Calculated properties

Q: What does PBEsol ΔSCF on r2SCAN+rVV10 geometries give for an O atom (in a molecule with no bond to the surface; bonded to C; one of 6 alike) of intact adsorbed Mo(CO)6 on a-SiO2 (4.1 OH/nm²) (surface concentration Γ = 0.69 nm⁻²) (remark: its lab check passed, but had no case like this; one small patch, and a learned potential made the glass; the surface is metastable, as it has a lower form)?
A: The EB(O 1s) (adsorbate-free surface E_vac = 0, calibrated to one experimental line) is 539.16 eV and the O 1s chemical shift referenced to the substrate's own O 1s line is 1.00 eV.

Q: What does HSE06 ΔSCF on r2SCAN+rVV10 geometries give for an O atom (bonded to C and Si, and to Hf of the surface) of intact adsorbed SiMe3(OMe) on hydroxylated (-111) face of monoclinic-phase HfO2 bearing 2.3 terminal and 2.3 bridging OH groups per square nanometer (surface concentration Γ = 0.76 nm⁻²) (remark: its lab check passed, but had no case like this; at best metastable, as a reacted form is lower)?
A: The EB(O 1s) (adsorbate-free surface E_vac = 0, calibrated to one experimental line) is 538.11 eV and the O 1s chemical shift referenced to the substrate's own O 1s line is 2.92 eV.

Q: What does r2SCAN ΔSCF on r2SCAN+rVV10 geometries give for a surface O atom (bonded to H and Zn, and to Hf of the adsorbate; donating an H bond to O; 0.6 Å above the adsorbate-free surface's top heavy atom) beside the adsorbed product of the step O-H* + HfCl4 → O-HfCl3* + HCl on hydroxyl-terminated wurtzite ZnO(0001) with bridging OH at a surface density of 5.6 nm⁻² (surface concentration Γ = 0.92 nm⁻²) (remark: its lab check passed, but had no case like this; the slab has an unscreened polarization field; the slab's own field lowers the top's lines by roughly 0.2 eV against the substrate's; the product may have lower forms)?
A: The EB(O 1s) (adsorbate-free surface E_vac = 0, calibrated to one experimental line) is 533.67 eV, the O 1s chemical shift referenced to the substrate's own O 1s line is 0.39 eV and the O 1s XPS shift due to initial-state effects, measured from the substrate's own peak is -0.36 eV.

Q: What does HSE06 ΔSCF on r2SCAN+rVV10 geometries give for an O atom (bonded to S; one of 2 alike) of gaseous sulfuryl chloride (SO2Cl2) (isolated, in vacuum)?
A: The EB(O 1s) (E_vac = 0, calibrated to one experimental line) is 539.49 eV and the O 1s XPS peak shift in binding energy, referenced to O with 2 bonded H neighbours in H2O vapour is -0.41 eV.

Task: estimate the RPBE ΔSCF on r2SCAN+rVV10 geometries result for an O atom (in C6H5CoO; bonded to C, and to W of the surface) of the adsorbed product of the step CoCp(CO)2 → Co(C5H5)(CO)* + CO* on clean (110) surface of tungsten (surface concentration Γ = 0.88 nm⁻²) (remark: its lab check passed, but had no case like this; the product may have lower forms).
Answer: Fermi-referenced O 1s XPS binding energy calibrated to a single measured peak 530.72 eV

Q: What does RPBE ΔSCF on r2SCAN+rVV10 geometries give for an O atom (bonded to O, and to Si and Co of the surface; one of 2 alike) of intact adsorbed O3 on adsorbate-free (111) surface of CoSi2 with Si/Co/Si as its top three atomic layers (surface concentration Γ = 0.91 nm⁻²) (remark: its lab check passed, but had no case like this; at best metastable, as a reacted form is lower)?
A: The Fermi-referenced O 1s XPS binding energy calibrated to a single measured peak is 531.76 eV.

Q: What does r2SCAN ΔSCF on r2SCAN+rVV10 geometries give for a surface O atom (bonded to 2 Al, and to Ru of the adsorbate; accepting an H bond from O; 0.1 Å below the adsorbate-free surface's top heavy atom) beside the adsorbed product of the step O-H* + RuCp2 → O-Ru(C5H5)* + CpH on hydroxylated α-Al2O3(0001) surface with 15.3 bridging OH groups per nm² (surface concentration Γ = 0.73 nm⁻²) (remark: its lab check passed, but had no case like this; the product may have lower forms)?
A: The EB(O 1s) (adsorbate-free surface E_vac = 0, calibrated to one experimental line) is 532.91 eV, the O 1s chemical shift referenced to the substrate's own O 1s line is -1.33 eV, the O 1s XPS shift due to initial-state effects, measured from the substrate's own peak is -1.05 eV and the O 1s core-level shift from the substrate line (final-state part only) is -0.28 eV.

Task: estimate the r2SCAN ΔSCF on r2SCAN+rVV10 geometries result for an O atom (bonded to C and Si, and to Mo of the surface) of intact adsorbed SiMe3(OMe) on Mo(110)-(2×1) with 0.5 ML of O in threefold hollow sites (surface concentration Γ = 0.89 nm⁻²) (remark: its lab check passed, but had no case like this; at best metastable, as a reacted form is lower).
Answer: Fermi-referenced O 1s XPS binding energy calibrated to a single measured peak 532.60 eV

Task: estimate the r2SCAN ΔSCF on r2SCAN+rVV10 geometries result for an O atom (in CO; bonded to C) of reacted CoCp(CO)2 (split into C5H5Co (on Si and Ti), CO (on Ti) and CO (on Si and Ti)) on clean C54-TiSi2(001) slab (surface concentration Γ = 0.64 nm⁻²) (remark: its lab check passed, but had no case like this; the thin slab distorts; the surface is metastable, as it has a lower form; other products may be lower).
Answer: Fermi-referenced O 1s XPS binding energy calibrated to a single measured peak 532.21 eV

Task: estimate the r2SCAN ΔSCF on r2SCAN+rVV10 geometries result for a surface O atom (bonded to H and Ga, and to Ga of the adsorbate; 0.3 Å below the adsorbate-free surface's top heavy atom) beside the adsorbed product of the step O-H* + O-GaMe2* → (O)2GaMe* + CH4 (earlier: GaMe3 binds at O-H and loses Me as CH4) on amorphous InGaZnO4 with 6.9 OH per nm² (coverage 0.86 per nm²) (remark: its lab check passed, but had no case like this; one small patch, and a learned potential made the glass; the surface is metastable, as it has a lower form; the product may have lower forms).
Answer: EB(O 1s) (adsorbate-free surface E_vac = 0, calibrated to one experimental line) 537.70 eV, O 1s chemical shift referenced to the substrate's own O 1s line 3.16 eV, O 1s XPS shift due to initial-state effects, measured from the substrate's own peak 1.77 eV and O 1s core-level shift from the substrate line (final-state part only) 1.39 eV

Task: estimate the RPBE ΔSCF on r2SCAN+rVV10 geometries result for an O atom (in C9H9O3Ru; bonded to C) of the adsorbed product of the step Ru(dmbd)(CO)3 → C9H9O3Ru* + H* (Ru(dmbd)(CO)3 dissociates at a C-H bond of one of the diene's methyls; dmbd = 2,3-dimethylbutadiene) on Ru(0001)-(2×2) with 0.25 ML of O in hcp sites (surface concentration Γ = 0.99 nm⁻²) (remark: its lab check passed, but had no case like this; the product may have lower forms).
Answer: Fermi-referenced O 1s XPS binding energy calibrated to a single measured peak 533.06 eV

Q: What does PBEsol ΔSCF on r2SCAN+rVV10 geometries give for an O atom (bonded to H and C) of gaseous phenol (isolated, in vacuum)?
A: The EB(O 1s) (E_vac = 0, calibrated to one experimental line) is 539.38 eV and the O 1s XPS peak shift in binding energy, referenced to O with 2 bonded H neighbours in H2O vapour is -0.52 eV.

Task: estimate the r2SCAN ΔSCF on r2SCAN+rVV10 geometries result for an O atom (bonded to C and Si) of gaseous ethoxytrimethylsilane (SiMe3(OEt)) (isolated, in vacuum).
Answer: EB(O 1s) (E_vac = 0, calibrated to one experimental line) 537.34 eV, O 1s XPS peak shift in binding energy, referenced to O with 2 bonded H neighbours in H2O vapour -2.56 eV, initial-state contribution to the O 1s core-level shift relative to O bonded to 2 H in gas-phase H2O -0.65 eV and O 1s final-state shift (screening part only) vs. O bonded to 2 H in H2O(g) -1.91 eV

Task: estimate the HSE06 ΔSCF on r2SCAN+rVV10 geometries result for the clean monoclinic ZrO2(-111) surface (remark: its lab check passed, but had no case like this).
Answer: vacuum-referenced O 1s XPS binding energy of the interior component at a depth of roughly 4 Å (calibrated to a single measured peak) 535.18 eV

Q: What does LAK ΔSCF on r2SCAN geometries give for an added O atom (bonded to 1 Hf at 2.00 Å and 2 W at 2.03 to 2.09 Å; 1.5 Å into the monoclinic HfO2(010) from the electrode's outer plane) at interstitial O (1.5 Å into the monoclinic HfO2(010) from the electrode's outer plane) in a stack of W(110)/m-HfO2(010)/W(110) stack with 5.6 extra O atoms per nm² (remark: atoms' shifts narrowly missed their lab check; one small model of the interface; the oxide's binding energies are probably too high)?
A: The XPS binding energy of O 1s with respect to the Fermi level, calibrated to a single experimental line is 530.21 eV.

Task: estimate the RPBE ΔSCF on r2SCAN+rVV10 geometries result for a surface O atom (bonded to Ir, and to C and Al of the adsorbate; 0.9 Å above the adsorbate-free surface's top heavy atom) beside reacted AlMeCl2 (split into AlCl2 (on Ir and O) and CH3 (on O)) on Ir(111)-(2×2)-O (θ = 1/4, fcc sites) (surface concentration Γ = 0.98 nm⁻²) (remark: its lab check passed, but had no case like this; other products may be lower).
Answer: Fermi-referenced O 1s XPS binding energy calibrated to a single measured peak 531.10 eV